DFT results

[r²SCAN+rVV10] In₂Hg₅S₈ (I4̄m2, #119), (112) surface: surface formation energy = 0.48 J/m2
[DFT-r2SCAN] Pa2AlC (P63/mmc): incompressibility = 84 GPa
[HSE06+D3] CdMg₄Te₅ (P6₃/mmc, #194): volume per atom = 25.0 Å3/atom
[G₀W₀@r²SCAN] smithsonite (ZnCO₃): minimum over k of Ec(k) − Ev(k) in r2SCAN-based G0W0 = 7.90 eV, minimum direct gap minus fundamental gap from G0W0 on top of r2SCAN = 0.97 eV
[DFT-r2SCAN] W8O25 (P-4): theoretical energy gap = 2.23 eV
[r²SCAN+rVV10] HgMg₃Te₄ (P4̄3m, #215): calculated density = 4.83 g/cm3, E_hull (compound itself excluded from the hull) = 10 meV per atom, cohesive energy = 2.83 eV per atom
[DFT-r2SCAN] YB₃F₁₂ (R3c, #161) (remark: with most of the surface rearranged): flatness of the Wulff construction = 1
[DFT-HSE06] GaRbO₂ (Pbca, #61): theoretical energy gap = 4.88 eV